## Cr(NH3)2HP2O7·3H2O in #2
r²SCAN+U+rVV10 results
P 3p electron count per atom (filled states): 1.1
occupied P 3p band centre relative to the VBM: -5.63 eV
O 2p electron count per atom (filled states): 5.0
occupied O 2p band centre relative to the VBM: -3.53 eV

## La3Al2 in P4/mbm
DFT (r2SCAN) results
La 5d electron count per atom (filled states): 2.1
occupied La 5d band centre relative to EF: -1.11 eV
La 4f electron count per atom (filled states): 0.1
occupied La 4f band centre relative to EF: -0.69 eV
Al 3p electron count per atom (filled states): 2.2
occupied Al 3p band centre relative to EF: -1.21 eV

## LaCuZn4 in P-6m2
DFT (r2SCAN) results
Zn 3d electron count per atom (filled states): 10
occupied Zn 3d band centre relative to EF: -7.47 eV

## NaPrTiO4 in #129
DFT (r2SCAN) results
Pr 5d electron count per atom (filled states): 1.2
occupied Pr 5d band centre relative to the VBM: -2.10 eV
Ti 3d electron count per atom (filled states): 2.0
occupied Ti 3d band centre relative to the VBM: -3.06 eV
O 2p electron count per atom (filled states): 4.9
occupied O 2p band centre relative to the VBM: -1.91 eV

## Sc4FeGa in #2
DFT (r2SCAN) results
Ga 4p electron count per atom (filled states): 2.9
occupied Ga 4p band centre relative to EF: -1.77 eV

## RbAgPuSe2S in #11
r²SCAN+rVV10 results
Rb 4p electron count per atom (filled states): 6.0
occupied Rb 4p band centre relative to EF: -10.84 eV
Ag 4d electron count per atom (filled states): 9.8
occupied Ag 4d band centre relative to EF: -3.87 eV
Pu 6d electron count per atom (filled states): 2.4
Pu 5f electron count per atom (filled states): 5.1

## Ti2CuSi4 in #63
DFT (r2SCAN) results
Ti 3d electron count per atom (filled states): 3.2
occupied Ti 3d band centre relative to EF: -2.15 eV
Cu 3d electron count per atom (filled states): 9.7
occupied Cu 3d band centre relative to EF: -3.71 eV
Si 3p electron count per atom (filled states): 2.9
occupied Si 3p band centre relative to EF: -4.06 eV

## Rb2Hg2PdCl8 in #12
r²SCAN+rVV10 results
Cl 3p electron count per atom (filled states): 5.5
occupied Cl 3p band centre relative to the VBM: -2.47 eV

## CrCoNiGa in #216
DFT (r2SCAN) results
Ga 4s electron count per atom (filled states): 1.2
occupied Ga 4s band centre relative to EF: -7.66 eV
Ga 4p electron count per atom (filled states): 2.7
occupied Ga 4p band centre relative to EF: -3.81 eV

## Li3Ce3TiS8 in #166
DFT (r2SCAN) results
Ce 5d electron count per atom (filled states): 1.8
Ce 4f electron count per atom (filled states): 1.2
occupied Ce 4f band centre relative to EF: -0.47 eV
Ti 3d electron count per atom (filled states): 2.5
occupied Ti 3d band centre relative to EF: -3.74 eV
S 3p electron count per atom (filled states): 4.8

## NiZnGa2 in #63
DFT (r2SCAN) results
Ni 3d electron count per atom (filled states): 8.9
occupied Ni 3d band centre relative to EF: -2.22 eV
Zn 3d electron count per atom (filled states): 10
occupied Zn 3d band centre relative to EF: -7.57 eV
Ga 4s electron count per atom (filled states): 1.2
occupied Ga 4s band centre relative to EF: -6.69 eV

## LaPt3Zn2 in #191
DFT (r2SCAN) results
La 5d electron count per atom (filled states): 2.2
occupied La 5d band centre relative to EF: -3.23 eV
La 4f electron count per atom (filled states): 0.2
occupied La 4f band centre relative to EF: -2.40 eV
Pt 5d electron count per atom (filled states): 9.1
occupied Pt 5d band centre relative to EF: -3.52 eV

## NiCu3 in P-6m2
DFT (r2SCAN) results
Ni 3d electron count per atom (filled states): 8.9
occupied Ni 3d band centre relative to EF: -1.68 eV
Cu 3d electron count per atom (filled states): 9.8
occupied Cu 3d band centre relative to EF: -3.04 eV

## Ni2IrGe in #123
DFT (r2SCAN) results
Ni 3d electron count per atom (filled states): 8.8
occupied Ni 3d band centre relative to EF: -1.99 eV
Ir 5d electron count per atom (filled states): 8.1
occupied Ir 5d band centre relative to EF: -3.24 eV
Ge 4s electron count per atom (filled states): 1.5
occupied Ge 4s band centre relative to EF: -9.73 eV

## Ti3RhPdIn3 in #174
DFT (r2SCAN) results
In 5s electron count per atom (filled states): 1.1
occupied In 5s band centre relative to EF: -6.21 eV
In 5p electron count per atom (filled states): 2.4
occupied In 5p band centre relative to EF: -3.21 eV

## AcGeBO5 in #152
DFT (r2SCAN) results
Ge 4p electron count per atom (filled states): 1.0
occupied Ge 4p band centre relative to the VBM: -4.08 eV
B 2p electron count per atom (filled states): 1.0
occupied B 2p band centre relative to the VBM: -5.69 eV
O 2p electron count per atom (filled states): 4.9
occupied O 2p band centre relative to the VBM: -2.62 eV

## VMoZn4 in F-43m
DFT (r2SCAN) results
V 3d electron count per atom (filled states): 4.1
occupied V 3d band centre relative to EF: -1.22 eV
Mo 4d electron count per atom (filled states): 5.7
occupied Mo 4d band centre relative to EF: -1.75 eV
Zn 3d electron count per atom (filled states): 9.9
occupied Zn 3d band centre relative to EF: -7.51 eV

## Ti5Si2As2 in Cmce
DFT (r2SCAN) results
Ti 3d electron count per atom (filled states): 3.0
occupied Ti 3d band centre relative to EF: -2.05 eV
Si 3p electron count per atom (filled states): 3.1
occupied Si 3p band centre relative to EF: -3.55 eV
As 4s electron count per atom (filled states): 1.6
occupied As 4s band centre relative to EF: -11.83 eV

## RbLaTe2O8 in #15
DFT (r2SCAN) results
Te 5s electron count per atom (filled states): 0.7
occupied Te 5s band centre relative to the VBM: -9.32 eV
Te 5p electron count per atom (filled states): 1.3
occupied Te 5p band centre relative to the VBM: -5.09 eV
O 2p electron count per atom (filled states): 4.9
occupied O 2p band centre relative to the VBM: -2.02 eV

## CaGeSeO6 in #163
DFT (r2SCAN) results
Ge 4s electron count per atom (filled states): 0.6
occupied Ge 4s band centre relative to the VBM: -7.37 eV
Ge 4p electron count per atom (filled states): 1.0
occupied Ge 4p band centre relative to the VBM: -4.31 eV
Se 4p electron count per atom (filled states): 1.4
occupied Se 4p band centre relative to the VBM: -5.90 eV

## Ta2Ru3Pt3 in Pmmm
DFT (r2SCAN) results
Ta 5d electron count per atom (filled states): 3.8
occupied Ta 5d band centre relative to EF: -3.48 eV
Ru 4d electron count per atom (filled states): 7.3
occupied Ru 4d band centre relative to EF: -2.70 eV
Pt 5d electron count per atom (filled states): 8.8
occupied Pt 5d band centre relative to EF: -4.35 eV

## Sc3AgIn2 in #123
DFT (r2SCAN) results
Sc 3d electron count per atom (filled states): 1.9
occupied Sc 3d band centre relative to EF: -1.61 eV
Ag 4d electron count per atom (filled states): 9.7
occupied Ag 4d band centre relative to EF: -5.37 eV
In 5s electron count per atom (filled states): 1.2
occupied In 5s band centre relative to EF: -5.97 eV

## C10H11ClN2O2S in #2
r²SCAN+rVV10 results
N 2p electron count per atom (filled states): 3.7
occupied N 2p band centre relative to the VBM: -6.44 eV
S 3p electron count per atom (filled states): 4.4
occupied S 3p band centre relative to the VBM: -1.40 eV
Cl 3p electron count per atom (filled states): 5.1
occupied Cl 3p band centre relative to the VBM: -3.46 eV

## Sr2Pt2Al in #15
DFT (r2SCAN) results
Pt 5d electron count per atom (filled states): 9.3
occupied Pt 5d band centre relative to EF: -3.29 eV
Al 3p electron count per atom (filled states): 2.5
occupied Al 3p band centre relative to EF: -2.69 eV

## Cu2(SeO3)2·H2O in #14
r²SCAN+U results
Cu 3d electron count per atom (filled states): 9.2
occupied Cu 3d band centre relative to the VBM: -3.18 eV
H 1s electron count per atom (filled states): 0.4
occupied H 1s band centre relative to the VBM: -7.48 eV
Se 4p electron count per atom (filled states): 2.1
occupied Se 4p band centre relative to the VBM: -4.80 eV

## SnSb4Se7 in #164
r²SCAN+rVV10 results
Sn 5s electron count per atom (filled states): 1.9
occupied Sn 5s band centre relative to the VBM: -6.00 eV
Sn 5p electron count per atom (filled states): 1.8
Sb 5s electron count per atom (filled states): 1.9
occupied Sb 5s band centre relative to the VBM: -8.81 eV
Sb 5p electron count per atom (filled states): 2.5

## AgIn3Ga in #64
DFT (r2SCAN) results
Ag 4d electron count per atom (filled states): 9.8
occupied Ag 4d band centre relative to EF: -5.42 eV
In 5s electron count per atom (filled states): 1.3
occupied In 5s band centre relative to EF: -4.82 eV
In 5p electron count per atom (filled states): 1.8
occupied In 5p band centre relative to EF: -3.59 eV

## AgGe2SiP4 in #42
DFT (r2SCAN) results
P 3p electron count per atom (filled states): 3.7
occupied P 3p band centre relative to EF: -4.49 eV

## Rb4Pu3SnTe8 in #166
r²SCAN+rVV10 results
Rb 4p electron count per atom (filled states): 6.0
occupied Rb 4p band centre relative to EF: -11.40 eV
Pu 6d electron count per atom (filled states): 2.2
Pu 5f electron count per atom (filled states): 5.3
occupied Pu 5f band centre relative to EF: -1.12 eV
Sn 5s electron count per atom (filled states): 1.9

## PdPtB in #43
DFT (r2SCAN) results
Pd 4d electron count per atom (filled states): 9.2
occupied Pd 4d band centre relative to EF: -3.16 eV
Pt 5d electron count per atom (filled states): 8.8
occupied Pt 5d band centre relative to EF: -4.64 eV
B 2p electron count per atom (filled states): 2.4
occupied B 2p band centre relative to EF: -5.44 eV

## NaLa(SO4)2·H2O in #152
DFT (r2SCAN) results
S 3p electron count per atom (filled states): 1.2
occupied S 3p band centre relative to the VBM: -5.83 eV
O 2p electron count per atom (filled states): 4.9
occupied O 2p band centre relative to the VBM: -2.60 eV

## Ba3IrIn in #14
DFT (r2SCAN) results
In 5p electron count per atom (filled states): 3.2
occupied In 5p band centre relative to EF: -1.10 eV